Crystal & Symmetry & System & Theory & Result & measured \\
\hline
VPt2Al4 & R-3m & - & r²SCAN & volume-normalized absorption cross section of a small nanosphere in water (400–700 nm) 17 μm²/μm³; volume-normalized absorption cross section of a small nanosphere in water (700–1350 nm) 10 μm²/μm³ & - \\
SnIn$_2$PdIr$_2$Y$_3$ & Amm2 & - & r²SCAN & interband imaginary permittivity ε″ at 0.5 eV 42; interband imaginary permittivity ε″ at 0.75 eV 29; interband imaginary permittivity ε″ at 1 eV 32; interband imaginary permittivity ε″ at 1.25 eV 23; interband imaginary permittivity ε″ at 1.5 eV 22; interband imaginary permittivity ε″ at 2 eV 15 & - \\
Pt2Si & P-62m & - & HSE06 & calculated energy band gap 0.0 eV & - \\
CaPd & Cmcm & - & r²SCAN & Ca-3d N(E$_F$) per eV per Ca atom 0.22; Pd-4d N(E$_F$) per eV per Pd atom 0.10 & - \\
silver lead plutonium oxide (AgPbPuO$_5$) & C2/c & - & r²SCAN & calculated minimum direct band gap 1.09 eV; bandgap calculated with spin–orbit coupling (SOC) 0.81 eV & - \\
Mg2SeS & P3m1 & - & r2SCAN shifted to the HSE06 gap & long-wavelength refractive index 2.03; optical dielectric constant 4.12; n(589 nm) 2.10; birefringence Δn at long wavelengths 0.019; birefringence at a wavelength of 589 nm 0.022; ν$_d$ 21 & - \\
Pd3Cd2In2 & R-3m & - & r²SCAN & wavelength at the reflectance minimum 410 nm; reflectance at the dip minimum 37 % & - \\
Fr$_2$PoS$_2$ & Cmc2$_1$ & - & r2SCAN+rVV10 & energy above the hull (EAH) 0.0 meV/atom; volumetric mass density 6.47 g cm⁻³; energy of formation including the spin-orbit interaction -0.939 eV per atom & - \\
CaSiB & P$\bar{6}$m2 & - & r²SCAN & DOS at the Fermi level 0.31 per eV per atom & - \\
Cs4IBr3 & Cmmm & - & r2SCAN+rVV10 & Cs 5p electron count per atom (filled states) 6.0; centroid of the occupied Cs 5p PDOS (E$_{VBM}$ = 0) -6.63 eV; I 5p electron count per atom (filled states) 5.8; centroid of the occupied I 5p PDOS (E$_{VBM}$ = 0) -0.20 eV; Br 4p electron count per atom (filled states) 5.8; centroid of the occupied Br 4p PDOS (E$_{VBM}$ = 0) -0.62 eV & - \\
praseodymium cobalt bromide (Pr$_6$CoBr$_{10}$) & P$\bar{1}$ & - & r2SCAN+rVV10 & stiffness coefficient c$_{45}$ 3.4 GPa; stiffness coefficient c$_{46}$ -0.4 GPa; stiffness coefficient c$_{56}$ -0.6 GPa & - \\
potassium protactinium uranium oxide (K$_4$PaU$_3$O$_{12}$) & Im$\bar{3}$m & - & r2SCAN+U & enthalpy of formation -3.2 eV per atom & - \\
Ag$_3$AsF$_6$Cl$_2$ & C2/m & - & r²SCAN & shortest As–F bond length 1.74 Å; shortest Ag–Cl bond length 2.47 Å & - \\
intermetallic Mn$_3$Au$_5$ & C2/m & - & r²SCAN & ρλ product along the least favorable axis 20.5 ×10⁻¹⁶ Ω m² & - \\
lanthanum palladium germanide (La$_2$PdGe$_2$) & C2/m & - & r²SCAN & electric field gradient V$_{zz}$ at Pd 17.2 ×10²¹ V/m²; EFG asymmetry parameter η at the Pd site 0.01; magnitude of the Pd quadrupole coupling constant 274 MHz; highest ν$_{NQR}$(Pd) 82.3 MHz & - \\
niobium iron boride (NbFeB$_4$) & Pbam & - & r²SCAN & net magnetization 0.0 Bohr magnetons per atom & - \\
TiIrGe & Ima2 & - & r²SCAN & shortest Ir–Ge bond length 2.49 Å; shortest Ti–Ge bond length 2.58 Å & - \\
intermetallic Hf$_2$NbPd & P4/mmm & - & r²SCAN & shear elastic modulus 40.3 GPa; Young's modulus of elasticity 111 GPa; negative ratio of transverse to axial strain 0.37; volumetric mass density 12.3 g cm⁻³; bulk modulus B 147 GPa; universal anisotropy index A^U 3.6 & - \\
Ba6Rh2PdAu & R3 & - & r²SCAN & bulk elastic modulus 26 GPa & - \\
intermetallic Mg$_3$Pd$_2$Ga$_7$ & C2/c & - & r²SCAN & Pd-4d N(E$_F$) per eV per Pd atom 0.14; Ga-4s N(E$_F$) per eV per Ga atom 0.065; Ga-4p N(E$_F$) per eV per Ga atom 0.28 & - \\
cobalt gallium oxide (CoGa$_2$O$_4$) & P4$_1$22 & - & r2SCAN+U & volumetric mass density 6.07 g cm⁻³ & - \\
SnSbSe$_3$ & P2$_1$/m & 121Sb Mössbauer spectroscopy & r2SCAN+rVV10 & Sb isomer shift relative to InSb -6.62 mm/s; eQV_zz(Sb) 0.85 mm/s; electric field gradient V$_{zz}$ at Sb -1.95 ×10²¹ V/m²; EFG asymmetry parameter η at the Sb site 0.86 & - \\
scandium nickel germanide (Sc$_5$Ni$_2$Ge) & I4/mcm & - & r²SCAN & Sc-3d N(E$_F$) per eV per Sc atom 1.09; Ni-3d N(E$_F$) per eV per Ni atom 0.32; Ge-4s N(E$_F$) per eV per Ge atom 0.010; Ge-4p N(E$_F$) per eV per Ge atom 0.22 & - \\
intermetallic Ca$_2$Rh$_3$CuSn$_4$ & P$\bar{4}$m2 & - & r²SCAN & magnitude of the Cu quadrupole coupling constant 13.0 MHz; highest ν$_{NQR}$(Cu) 6.51 MHz & - \\
intermetallic Pd$_2$MnIn & Pmmm & - & r²SCAN & largest spin magnetic moment in an atom-centered sphere 4.19 μ_B & Pd2MnIn (cubic, Fm-3m): ordered moment = 4.3 μB (for Mn, 4.2 K) \\
hafnium aluminum nitride (Hf$_6$Al$_6$N) & Fd$\bar{3}$m & - & r²SCAN & bare conduction-electron plasma energy E$_p$ 2.42 eV; lowest volume plasmon energy E$_p$ 16.35 eV; opaque-surface solar absorptance α$_{sol}$ 45 %; T$_{vis}$ of a 10 nm film 21 %; average interband ε₂ between 800 and 2500 nm 37 & - \\
intermetallic ZrTaCr & Imma & - & r²SCAN & DOS at the Fermi level 1.06 per eV per atom & - \\
potassium plutonium aluminum antimonide (K$_2$PuAl$_2$Sb$_4$) & C2/m & - & r2SCAN+rVV10 & electric field gradient V$_{zz}$ at K 0.39 ×10²¹ V/m²; EFG asymmetry parameter η at the K site 0.81; magnitude of the K quadrupole coupling constant 0.568 MHz; highest ν$_{NQR}$(K) 0.314 MHz; electric field gradient V$_{zz}$ at Al -0.81 ×10²¹ V/m²; EFG asymmetry parameter η at the Al site 0.15 & - \\
Cu$_2$BaP$_2$S$_6$ & P$\bar{1}$ & - & r²SCAN & average Bader charge of Ba 1.57 e; average Bader charge of Cu 0.55 e; average Bader charge of P 1.26 e; average Bader charge of S -0.86 e & - \\
ytterbium copper germanide (Yb$_2$CuGe$_6$) & C2/m & - & r²SCAN & stiffness coefficient c$_{11}$ 152 GPa; stiffness coefficient c$_{12}$ 49.8 GPa; stiffness coefficient c$_{13}$ 49.9 GPa; stiffness coefficient c$_{22}$ 132 GPa; stiffness coefficient c$_{23}$ 37.0 GPa; stiffness coefficient c$_{33}$ 131 GPa & - \\
PtCuAl4 & P4/mmm & - & r²SCAN & colour parameter L* 85; color coordinate a* 4; CIE b* 38; C* (CIELAB color) 39 & - \\
rubidium thallium manganese bromide (RbTlMn$_2$Br$_6$) & C2/c & - & r2SCAN+U+rVV10 & average Bader volume per Rb atom 29.9 Å3; average Bader volume per Tl atom 32.8 Å3; average Bader volume per Mn atom 15.2 Å3; average Bader volume per Br atom 41.1 Å3 & - \\